Simulation summary

tetragonal SrY₂BeO₅ (I4/mcm); PBEsol, harmonic; softest optical mode frequency at q = 0 in GGA-PBEsol (negative if unstable): 91 cm-1; highest Γ-point phonon frequency without LO-TO splitting (PBEsol): 716 cm-1; lowest cell-doubling zone-boundary phonon frequency from PBEsol (imaginary frequencies given as negative): 94 cm-1; largest imaginary phonon frequency from PBEsol (shown as negative, 0 if none): 0 cm-1; highest phonon frequency calculated with PBEsol: 838 cm-1; mean vibrational frequency calculated with the PBEsol functional: 352 cm-1
tetragonal KCaCo₄As₄ (P4/mmm); r²SCAN; shear modulus μ: 32 GPa; E-modulus: 79 GPa
Pb4SnTe5 (R-3m); HSE; computed min. direct gap: 0.93 eV [observed: Pb0.8Sn0.2Te (alloy, Fm-3m): band gap = 0.21 eV (300 K, p-type, near-surface region, from extrapolation of capacitance curve, electrolyte capacitance-voltage)]
trigonal Li₃MgCd₂P₃ (P3m1); HSE; computed min. direct gap: 1.87 eV
Mn3O5 (P-1); r2SCAN+U; largest local moment: 4.12 Bohr magnetons; saturation magnetic polarisation Js: 0.00 T; min(E_non-FM) − EFM: -2 meV per magnetic atom
monoclinic LiCr₂F₆ (Pc); r²SCAN; magnetic moment per atom: 0.78 μ_B/atom
orthorhombic Co₂MoCl₇ (Cmcm); GGA-PBE; magnetic moment per atom: 0.00 μ_B/atom
monoclinic Cs₂La₃YCl₁₄ (P2₁/m); r2SCAN+rVV10; cell volume per atom: 30.2 Å³/atom
cubic Co₃Si (Fm3̄m); r²SCAN; largest local moment: 1.81 Bohr magnetons; saturation magnetic polarisation Js: 1.18 T; Fermi-level spin polarization magnitude: 53 %; min(E_non-FM) − EFM: 132.6 meV per magnetic atom
cubic YCu₆O₈Cl (Fm3̄m); r²SCAN (remark: the magnetic order is undecided); largest local moment: 0.46 Bohr magnetons; Fermi-level spin polarization magnitude: 94 %
Cs2ZrTe3 (Cmcm); HSEsol; computed bandgap energy: 1.31 eV
monoclinic B₃₆O₅ (Cm); HSE; computed bandgap energy: 3.46 eV